Calculated properties

tetragonal GaTa2 (space group #140); r2SCAN meta-GGA; total magnetic moment per atom 0.00 μB/atom
Cs2MgFe(CN)6 (space group Fm-3m); r²SCAN+rVV10; V/N 17.2 Å3/atom